Calculated properties

Crystal & Space group & Functional & Remark & Result \\
\hline
Cd$_{2}$PdSr & Cmcm & r²SCAN & - & optical dielectric constant (real part, 633 nm) -11; imaginary relative permittivity (2nk) at 633 nm 12 \\
CaInPt & Pnma & r²SCAN & - & bare conduction-electron plasma energy E$_{p}$ 4.41 eV; unscreened plasma energy (minimum over polarisation directions) 3.99 eV; lowest plasmon frequency 11.15 eV; plasmonic quality factor −ε$_{1}$/ε$_{2}$ at 633 nm 0.30; solar absorptance of an opaque sample 40 %; luminous transmittance of a 10 nm thick film 36 % \\
NiAuO2 & P63/mmc & r²SCAN+U & - & volume-normalised absorption cross-section of a small spherical particle in water over 400–700 nm 15 μm²/μm³; volume-normalised absorption cross-section of a small spherical particle in water over 700–1350 nm 23 μm²/μm³ \\
Ca4Ag5Au2 & P2/m & r²SCAN & - & ε″ (interband, 3 eV) 4.4; ε″ (interband, 5 eV) 3.9 \\
AgYZn & P6$_{3}$/mmc & r²SCAN & - & plasma frequency ω$_{p}$ 5.15 eV; rms band velocity at the Fermi level 5.17 ×10⁵ m/s; ρ·λ 10.6 ×10⁻¹⁶ Ω m²; minimum plasma frequency 5.09 eV; ω$_{p}$,max 5.19 eV; ρλ along the most favorable axis 10.1 ×10⁻¹⁶ Ω m² \\
CdCoO$_{6}$Te & P$\bar{3}$1c & r²SCAN+U & - & magnetization M 0.00 μ_B/atom \\
Mo$_{5}$W$_{2}$ & C2/m & r²SCAN & - & 44 component of the elastic stiffness tensor in Voigt notation 118 GPa; 55 component of the elastic stiffness tensor in Voigt notation 136 GPa; 66 component of the elastic stiffness tensor in Voigt notation 119 GPa; 15 component of the elastic stiffness tensor in Voigt notation -24.5 GPa; 25 component of the elastic stiffness tensor in Voigt notation 0.7 GPa; 35 component of the elastic stiffness tensor in Voigt notation 24.6 GPa \\
Cu$_{3}$Zn$_{4}$Zr$_{2}$ & Fmmm & r²SCAN & - & average volume per atom 15.0 A^3/atom \\
NaCl-type ruthenium monohydride & - & r²SCAN & metallic, and in good metals electrons carry most of the heat & B/G 1.67; longitudinal elastic wave velocity (v$_{l}$) 7.03 km s⁻¹; v$_{t}$ 4.06 km s⁻¹; average sound velocity 4.50 km s⁻¹; θ$_{D}$ 676 K; amorphous limit of the lattice thermal conductivity 2.1 W m⁻¹ K⁻¹ \\
CrAm2SbO7 & Imma & r²SCAN+U & - & nearest-neighbour Sb–O distance 1.98 Å; nearest-neighbour Cr–O distance 2.03 Å; nearest-neighbour Am–O distance 2.22 Å \\
Cs$_{3}$MnS$_{3}$ & Cmce & r²SCAN+rVV10 & - & magnetization M 0.00 μ_B/atom \\
Rb2KGa3F12 & #166 & r²SCAN & - & number of electrons in occupied 4p states per Ga atom 0.6; gallium 4p band centre (filled states only, valence band top at zero) -2.99 eV; number of electrons in occupied 2p states per F atom 5.7; fluorine 2p band centre (filled states only, valence band top at zero) -1.33 eV \\
CaIn$_{4}$Pd$_{2}$Rh & R$\bar{3}$m & r²SCAN & - & plasma frequency ω$_{p}$ 4.80 eV; rms band velocity at the Fermi level 6.74 ×10⁵ m/s; ρ·λ 15.2 ×10⁻¹⁶ Ω m²; minimum plasma frequency 3.16 eV; ω$_{p}$,max 5.44 eV; ρλ along the most favorable axis 12.3 ×10⁻¹⁶ Ω m² \\
Al$_{2}$GaLa & Cmcm & r²SCAN & - & computed E$_{gap}$ 0.00 eV \\
CaCuGaSr & Amm2 & r²SCAN & - & formation energy -0.27 eV per atom \\
Au$_{3}$Pd$_{4}$Sc & I4/mmm & r²SCAN & - & mean Bader charge on scandium atoms 1.69 e; mean Bader charge on palladium atoms -0.21 e; mean Bader charge on gold atoms -0.28 e \\